compound; symmetry; method; ER of the wire-grid polarizer (WGP) at 193 nm [dB]; transmittance of the wire-grid polariser at a wavelength of 193 nm [%]
La2PbHO; I-4m2; Meep, on r2SCAN+rVV10; 18.1; 26